unsupported (100) nanosheet comprising 8 cationic layers of t-Hf₀.₅Zr₀.₅O₂ (P42/nmc), indexed on a 3.6 × 3.6 × 5.2 Å cell, Hf and Zr in alternate planes, with 1 H2O taken up on each face per 37 Å² cell
functional: r2SCAN+rVV10
remark: not checked against measurements; it may have no barrier to the lower form; sensitive to the arrangement of H; only metastable; the k-mesh can miss a band edge
electron affinity (EA) from the bulk conduction band minimum, higher-vacuum-level face: 3.08 eV
electron affinity from the bulk CBM at the surface with the lower vacuum level: 2.03 eV

freestanding (001)-oriented film of θ-phase Al₂O₃ (C2/m, 3 cation layers thick), indexed on a 11.8 × 2.9 × 5.6 Å cell, bare
functional: one-shot HSE06 on r2SCAN+rVV10 orbitals and geometries
remark: not checked against measurements; the k-mesh can miss a band edge
electron affinity (EA) from the bulk conduction band minimum, higher-vacuum-level face: 2.64 eV
electron affinity from the bulk CBM at the surface with the lower vacuum level: 1.99 eV